Calculated properties

We ran r2SCAN on HSE06 geometries on Hf(Ga)-Mg(Ga) in beta-gallium sesquioxide (charge +1, spin 1/2, on the Ga site with 6 O at a mean 2.00 Å and the Ga site with 6 O at a mean 2.00 Å, about C1 symmetry, nucleus: Hf with 6 O at 1.97 to 2.18 Å, part of the defect, 4.8 Å from the atom with the most spin) (remark: the isotropic part lacks core polarization) and found that its isotropic ¹⁷⁷Hf hyperfine coupling a is -0.24 MHz and its axial ¹⁷⁷Hf hyperfine coupling b (A∥ = a + 2b) is 0.02 MHz.